Crystal	Space group	Case	Theory	Remark	Result
Sn5Te6	C2/m	temperature: 300	DFT (r2SCAN)	without scattering by electrons; metallic, and in good metals electrons carry most of the heat; the lattice part leaves out scattering by electrons, so may be too high	lattice thermal conductivity in its best direction at 300 K by the Boltzmann equation in r2SCAN 1.39 W/(m K); mean lattice thermal conductivity with one isotope of each element at 300 K by the Boltzmann equation in r2SCAN 1.13 W/(m K); lattice thermal conductivity along a at 300 K by the Boltzmann equation in r2SCAN 1.19 W/(m K); lattice thermal conductivity along b at 300 K by the Boltzmann equation in r2SCAN 1.05 W/(m K); lattice thermal conductivity along c at 300 K by the Boltzmann equation in r2SCAN 1.28 W/(m K)
Bi2Ba4O	I4mm	-	r2SCAN+rVV10	-	lattice thermal conductivity in its best direction at 300 K by the Boltzmann equation in r2SCAN 1.61 W/(m K)
Mg2CdZnS4	Pmn21	temperature: 300	r2SCAN+rVV10	-	lattice thermal conductivity in its best direction at 300 K by the Boltzmann equation in r2SCAN 9.20 W/(m K); mean lattice thermal conductivity with one isotope of each element at 300 K by the Boltzmann equation in r2SCAN 7.86 W/(m K); share of the heat-carrying phonons' scattering that is by four-phonon collisions at 300 K by the Boltzmann equation in r2SCAN 10.8 %; free path beyond which half of the heat is carried at 300 K by the Boltzmann equation in r2SCAN 159.1 nm; lattice thermal conductivity along a at 300 K by the Boltzmann equation in r2SCAN 9.20 W/(m K); lattice thermal conductivity along b at 300 K by the Boltzmann equation in r2SCAN 6.26 W/(m K)
wurtzite-derived Zn2PN3	-	-	DFT (r2SCAN)	-	lattice thermal conductivity in its best direction at 300 K by the Boltzmann equation in r2SCAN 33.76 W/(m K); rise in the lattice thermal conductivity in r2SCAN at 300 K with one isotope of each element 4.73 %
chalcopyrite GaCuTe2	-	-	r2SCAN+rVV10	-	lattice thermal conductivity in its best direction at 300 K by the Boltzmann equation in r2SCAN 13.16 W/(m K)
Sc2ZnO4 spinel	-	-	DFT (r2SCAN)	-	lattice thermal conductivity in its best direction at 300 K by the Boltzmann equation in r2SCAN 15.25 W/(m K)
Ga4Y4O11	P1	-	DFT (r2SCAN)	-	lattice thermal conductivity in its best direction at 300 K by the Boltzmann equation in r2SCAN 3.49 W/(m K)
ordered Mg0.5Zn0.5Se0.5S0.5	P3m1	-	DFT (r2SCAN)	-	lattice thermal conductivity in its best direction at 300 K by the Boltzmann equation in r2SCAN 18.91 W/(m K); rise in the lattice thermal conductivity in r2SCAN at 300 K with one isotope of each element 5.0 %